{"formula": "InAs(110) at zero adsorbate coverage", "case": "etch step (*AsH)(*Cl)InCl2 → the surface without it + InCl3(g) (InCl3 leaving; once the site has reacted with 3 HCl), 1.57 nm² cell", "xc": "r²SCAN+rVV10", "ZPVE correction to the reaction energy to the isolated products [eV]": -0.03}
{"formula": "bare germanium (001) wafer surface, 2×1 reconstructed", "case": "reaction InCl3(g) → InCl2* + Cl* (dissociative adsorption; the two halves go to neighbouring atoms of two dimers in one row) at whichever two nearby dimer atoms give the lowest path (bare Ge and bare Ge), 2.56 nm² cell", "xc": "r²SCAN+rVV10", "remark": "a state with two lone dangling bonds may have a lower, spin-polarized form; other bonds change too", "change in zero-point energy from the separated reactants to the product [eV]": 0.02}
{"formula": "Ga₂O₃ (amorphous)", "case": "reaction Ga-O + HBr → Ga-Br + H-O of one molecule with one Ga-O bond, at one 1.96 Å bond picked for a low transition state, with the attacked Ga bonded to 5 O, and the leaving O to 3 Ga at angles of 95° and 106° to the bond", "xc": "r²SCAN+rVV10", "remark": "a learned potential made the glass; other bonds change too; the molecule falls apart with no barrier; includes a lasting rearrangement of the glass", "ZPE(products) − ZPE(free reactant molecule) − ZPE(empty glass) [eV]": 0.16}
{"formula": "amorphous SiOCN with 11% H (modelled as Si40O40N18C10H14)", "case": "reaction Si-N + CH3OH → Si-OCH3 + H-N of one molecule with one Si-N bond, at one 1.78 Å bond picked as typical, with the attacked Si bonded to 1 O, 2 N and 1 C, and the leaving N to 3 Si at angles of 109° and 126° to the bond", "xc": "r²SCAN+rVV10", "remark": "the glass is a bond-switching model; the attacked bond doesn't fully break", "ZPE(products) − ZPE(free reactant molecule) − ZPE(empty glass) [eV]": 0.09}
{"formula": "GeS₂ (amorphous)", "case": "reaction Ge-S + HCl → Ge-Cl + H-S of one molecule with one Ge-S bond, at one 2.15 Å bond picked for a low transition state, with the attacked Ge bonded to 3 S, and the leaving S to 2 Ge at an angle of 105° to the bond", "xc": "r²SCAN+rVV10", "remark": "a learned potential made the glass; other bonds change too; the molecule splits at another bond first; includes a settling of the glass itself", "ZPE(products) − ZPE(free reactant molecule) − ZPE(empty glass) [eV]": 0.06}
{"formula": "α-cristobalite SiO₂(101) with 4.9 Q3 silanols (single Si-OH) per nm²", "case": "reaction O-Zr(NEtMe)3* + OH → O-Zr(NEtMe)2(OH)* + NEtMe (ligand's substitution by a radical; following O-H* + Zr(NEtMe)4 → O-Zr(NEtMe)3* + HNEtMe; the grafted Zr is bonded to one O and one OH of the surface), 1.63 nm² cell", "xc": "r²SCAN+rVV10", "change in zero-point energy from the separated reactants to the separated products [eV]": 0.00}
{"formula": "bare TiN(111), ending in Ti", "case": "etch step Cl2(g) → 2 Cl (each on 3 Ti) (Cl2 breaking its Cl-Cl bond), 0.93 nm² cell", "xc": "r²SCAN+rVV10", "remark": "its electronic state is in doubt; r2SCAN+rVV10's magnetism here may be an artefact", "ΔE_ZPE for the reaction, from isolated reactants to product [eV]": 0.05}
{"formula": "Au(111) with a terrace F coverage of 3.4 nm⁻²", "case": "etch step *AuF + *F → AuF2(g) (the Au is an adatom, and takes F from the terrace), 1.16 nm² cell", "xc": "r²SCAN+rVV10", "remark": "the open-shell product is less sure", "ZPVE correction to the reaction energy to the isolated products [eV]": 0.01}
{"formula": "Hf₂Si₂O₅N₂ (amorphous)", "case": "reaction Si-N + H2 → Si-H + H-N of one molecule with one Si-N bond, at one 1.71 Å bond picked for a low transition state, with the attacked Si bonded to 2 O and 2 N, and the leaving N to 1 Si and 3 Hf at angles of 84°, 123° and 134° to the bond", "xc": "r²SCAN+rVV10", "remark": "a learned potential made the glass; other bonds change too; the attacked bond doesn't fully break", "ZPE(products) − ZPE(free reactant molecule) − ZPE(empty glass) [eV]": 0.24}
{"formula": "Si(100)(2×1) with two F atoms per dimer (one on each Si)", "case": "etch step F2(g) → F (on a further Si) + F (on the site's neighbour Si), with the surface's P-Si and Si-Si parted (the first reaction of F2 near the Si-Si back bond of (*Si)2(*SiF)SiF; doped with P; P in place of a subsurface Si, two bonds from the site), 1.18 nm² cell", "xc": "r²SCAN+rVV10", "remark": "a state is metallic, and so sensitive to the k-mesh; for very heavy doping, and the dopant's effect is uncertain by about 0.1 eV", "ΔZPE_rxn (separated reactants → product) [eV]": 0.06}
{"formula": "Si0.5Ge0.5(100)-(2×1), with one H on each dimer atom", "case": "etch step (*Ge)(*Si)(*SiH)GeH + H(g) → (*Ge)(*SiH)GeH2 + *Si• (H• breaking the Ge-Si back bond, from the Ge side), at a site with one Ge that starts bonded to H at 1.54, Si at 2.40, Si at 2.46 and Ge at 2.44 Å, whose 2.40 Å bond breaks, 1.22 nm² cell", "xc": "r²SCAN+rVV10", "remark": "one random arrangement of the alloy", "ΔZPE_rxn (separated reactants → product) [eV]": 0.18}
{"formula": "Pd(111) with a terrace Cl coverage of 1.0 nm⁻²", "case": "etch step *Pd + *Cl → PdCl(g) (the Pd is an adatom, and takes Cl from the terrace), 1.05 nm² cell", "xc": "r²SCAN+rVV10", "remark": "r2SCAN+rVV10's magnetism here may be an artefact; the open-shell product is less sure", "ZPVE correction to the reaction energy to the isolated products [eV]": -0.03}